At the r²SCAN level, Bi2Y3O(001) [P4/nmm] shows a ΔE_ads of undissociated H2 at the r²SCAN level of -0.19 eV. At the r²SCAN level, the (211) surface of CaNiSb2 [I-42d] shows a ΔE_ads of undissociated H2 at the r²SCAN level of -0.09 eV. At the r²SCAN level, the (100) facet of Ta2O5 (tantala) [Pnma] shows a ΔE_ads of undissociated H2 at the r²SCAN level of -0.14 eV. At the r²SCAN level, IrBiSe(001) [Pbca] shows a ΔE_ads of undissociated H2 at the r²SCAN level of -0.53 eV. According to r²SCAN, TaMnO2N(010) [Cc] has a ΔE_ads of undissociated H2 at the r²SCAN level of -0.22 eV. According to r²SCAN, the (100) surface of RbW2O6 [Pmma] has a ΔE_ads of undissociated H2 at the r²SCAN level of -0.09 eV. According to r²SCAN, layered perovskite distrontium ruthenate(001) has a ΔE_ads of undissociated H2 at the r²SCAN level of -0.17 eV. According to r²SCAN, Al3GaRh2Mn(01-15) [R3m] has a ΔE_ads of undissociated H2 at the r²SCAN level of -0.45 eV. At the r²SCAN level, the (210) facet of ScSi (scandium monosilicide) [Pnma] shows a ΔE_ads of undissociated H2 at the r²SCAN level of -0.25 eV. According to r²SCAN, SnTiO4(11-1) [P2/c] has a ΔE_ads of undissociated H2 at the r²SCAN level of -0.17 eV. At the r²SCAN level, AlGaMo(010) [Cmcm] shows a ΔE_ads of undissociated H2 at the r²SCAN level of -0.60 eV. At the r²SCAN level, Mg4Li10O9(301) [P42/nmc] shows a ΔE_ads of undissociated H2 at the r²SCAN level of -0.08 eV.